At the ωB97M-V//r²SCAN+rVV10 level, the reaction O-H* + AlMe3 → O-AlMe2* + CH4 (AlMe3 = trimethylaluminium) on methylated amorphous SiO2 with 2.8 Si-CH3/nm² and 1.4 OH/nm² (model of SiOCH) (simulation cell cross-section 1.45 nm²) (remark: r2SCAN+rVV10 missed its lab check on barriers; one patch of a glass that a learned potential made; the slab may have a lower form) shows an E_TS − E_IS, with the adsorbed state as initial state (IS) of 0.53 eV and an apparent barrier (transition state vs. separated reactants) of -0.48 eV.
According to ωB97M-V//r²SCAN+rVV10, the reaction Ru(chd)(CO)2* + H2 → Ru(chd)(CO)2(H2) (which leaves the surface) on amorphous Si3N4 with 4.3 NH2 and 4.3 NH per nm², carrying the product of Ru(chd)(CO)3 → Ru(chd)(CO)2* + CO (simulation cell cross-section 1.16 nm²) (remark: not checked against measurements; its edge-sharing tetrahedra may be unusually reactive; one patch of a glass that a learned potential made; the slab has a lower form) has an E_TS − E_IS, with the adsorbed state as initial state (IS) of 0.86 eV, an apparent barrier (transition state vs. separated reactants) of 0.62 eV, a ΔE_rxn (separated reactants → adsorbed products) of -0.01 eV, a reaction energy including product desorption, relative to the separated reactants of 0.72 eV and a gaseous product desorption energy of 0.72 eV.
According to PBE0-D3(BJ) on r²SCAN+rVV10 geometries, the reaction Si-Si + HF → Si-F + H-Si of one molecule with one Si-Si bond in hydrogenated amorphous silicon, with 10% H (modelled as H12Si108) (at one 2.36 Å bond picked as typical, with the attacked Si bonded to 4 Si, and the leaving Si to 4 Si at angles of 88°, 102° and 111° to the bond) (remark: barely checked against measurements; a learned potential made the glass; probably about 0.2 eV too low, to judge by coupled cluster on molecules; the highest of 2 saddles) has an E_TS − E(lowest state of the molecule beside the bond) of 1.16 eV.
According to r²SCAN+rVV10, the reaction PH3(g) → PH2* + H* (dissociative adsorption; PH2 goes to the Si atom and H to the Ga atom) at the two atoms of one dimer (bare Si and bare Ga) on clean Si(001) 2×1 (periodic surface cell, 2.36 nm²) (remark: this method missed its lab check on barriers; the adsorbed state is at another site) has a surface reaction barrier from the adsorbed reactant, E_act of 1.19 eV.
At the r²SCAN+rVV10 level, the reaction Si-H* + AsH3 → Si-AsH2* + H2 on Si(110) slab with one H adsorbed on each Si atom of the top layer (simulation cell cross-section 1.25 nm²) (remark: this method missed its lab check on barriers) shows an E_TS − E_IS, with the adsorbed state as initial state (IS) of 2.07 eV and an apparent barrier (transition state vs. separated reactants) of 1.92 eV.
According to HSE06-D3(BJ)//r²SCAN+rVV10, the reaction C5H13O2Si* + H2 → C5H14O2Si + H* at a full inhibitor layer of trimethoxy(propyl)silane (bound by Si(nPr)(OMe)3 + H* → SiC5H13O2* + CH4O; 2.5 per nm²) on amorphous HfO2 with 6.7 OH per nm² (1.19 nm² cell) (remark: r2SCAN+rVV10 missed its lab check on layers' densities and losses; a higher saddle may lie on the way; one patch of a glass that a learned potential made; the reference surface relaxed to a lower form) has an E_TS − E_IS, with the adsorbed state as initial state (IS) of 1.97 eV and an apparent barrier (transition state vs. separated reactants) of 1.91 eV.
According to optB88-vdW//r²SCAN+rVV10, the reaction [C2H5O]* + Mo(NtBu)2(NMe2)2 → NMe2* + [C2H5O]Mo(NtBu)2(NMe2) (Mo(NtBu)2(NMe2)2 = bis(tert-butylimido)bis(dimethylamido)molybdenum) at a full inhibitor layer of ethanol (bound by EtOH + OH* → C2H5O* + H2O; 5.4 per nm²), less one molecule per cell, on amorphous Al2O3 with 7.2 OH per nm² (1.11 nm² cell) (remark: not checked against measurements; crowded by its periodic images; from a constrained structure, not a true saddle; one patch of a glass that a learned potential made; the constraint may raise the top; the slab has a lower form) has an E_TS − E_IS, with the adsorbed state as initial state (IS) of 1.86 eV.
According to HSE06-D3(BJ)//r²SCAN+rVV10, the reaction SiH3CH3(g) → SiH2CH3* + H* (dissociative adsorption) at the two atoms of one dimer (bare Si and bare Si) on otherwise bare Ge(001)-2×1 surface with a full top layer of Si atoms (periodic surface cell, 2.56 nm²) (remark: r2SCAN+rVV10 missed its lab check on barriers) has a surface reaction barrier from the adsorbed reactant, E_act of 0.31 eV, an apparent activation energy (TS relative to the separated reactants) of -0.40 eV, an energy barrier of the reverse step of 2.00 eV and a max(E_j − E_i) over all states i and later states j of the reaction path of 0.31 eV.
According to optB88-vdW//r²SCAN+rVV10, the reaction HfCp2Me2 → Hf(C5H5)2Me* + Me* (HfCp2Me2 = bis(cyclopentadienyl)dimethylhafnium) on amorphous MoO3 with 4.1 × 10¹⁴ OH/cm² (model of Mo native oxide) (simulation cell cross-section 1.46 nm²) (remark: r2SCAN+rVV10 missed its lab check on barriers; from a constrained structure, not a true saddle; one patch of a glass that a learned potential made) has an E_TS − E_IS, with the adsorbed state as initial state (IS) of 0.75 eV and an apparent barrier (transition state vs. separated reactants) of -0.28 eV.
According to rev-vdW-DF2//r²SCAN+rVV10, the reaction SiH2Cl2(g) → SiH2Cl* + Cl* (dissociative adsorption) at the two atoms of one dimer (bare Ge and bare Ge) on otherwise H-terminated Ge(001)-(2×1) (periodic surface cell, 2.56 nm²) (remark: r2SCAN+rVV10 missed its lab check on barriers) has a surface reaction barrier from the adsorbed reactant, E_act of 0.46 eV, an apparent activation energy (TS relative to the separated reactants) of 0.06 eV, an energy barrier of the reverse step of 1.33 eV and a max(E_j − E_i) over all states i and later states j of the reaction path of 0.46 eV.
At the rev-vdW-DF2//r²SCAN+rVV10 level, the reaction Mo(PhEt)2 → C16H19Mo* + H* (by C-H scission; Mo(PhEt)2 = bis(ethylbenzene)molybdenum) at a full inhibitor layer of acetic acid (bound by AcOH → C2H3O* + O* + ½ H2; 3.9 per nm²) on bare (110) face of molybdenum (simulation cell cross-section 1.54 nm²) (remark: not checked against measurements; its electronic state is in doubt) shows an E_TS − E_IS, with the adsorbed state as initial state (IS) of 2.85 eV.
According to RPBE//r²SCAN+rVV10, the ligand transfer Cl* + Zn(C2H5)2 → C2H5* + ZnCl(C2H5), which hands C2H5 to a top Co atom (originally bonded to 5 Cl) on (10-14)-oriented CoCl2 surface (1.49 nm^2 surface supercell) (remark: r2SCAN+rVV10 missed its lab check on barriers; a lower path may exist; a spin crossing wasn't calculated) has a forward activation barrier starting from the adsorbed reactant of 0.62 eV and an energy of the transition state relative to the isolated reactants of 0.98 eV.
At the RPBE//r²SCAN+rVV10 level, the reaction C4H11OSi* + H2O → SiMe3(OMe) + OH* at a full inhibitor layer of methoxytrimethylsilane (bound by SiMe3(OMe) → SiC4H11O* + ½ H2; 2.5 per nm²) on bare (0001) face of ruthenium (simulation cell cross-section 1.57 nm²) (remark: r2SCAN+rVV10 missed its lab check on layers' densities and losses; includes a rearrangement of the surface; some of the layer's molecules broke further as it was packed) shows an E_TS − E_IS, with the adsorbed state as initial state (IS) of 0.64 eV.
At the ωB97M-V//r²SCAN+rVV10 level, the reaction OH* + BuSH → SBu* + H2O (BuSH = butanethiol) on W native oxide, modeled as a-WO3 with 4.1 OH/nm² (simulation cell cross-section 1.46 nm²) (remark: r2SCAN+rVV10 missed its lab check on barriers; from a constrained structure, not a true saddle; one patch of a glass that a learned potential made) shows an E_TS − E_IS, with the adsorbed state as initial state (IS) of 1.66 eV and an apparent barrier (transition state vs. separated reactants) of 0.81 eV.
According to rev-vdW-DF2//r²SCAN+rVV10, the etch step *Ti + *OH + HF(g) → *Ti-F + H2O(g) (HF turning OH into H2O; once the site has reacted with 1 HF) on adsorbate-free anatase TiO2(001) (1.28 nm^2 surface supercell) (remark: not checked against measurements; a barrierless path may exist; a better way to the gas may need less; a higher saddle may lie on the way; no saddle was found) has an activation barrier from the start of the path of 1.60 eV.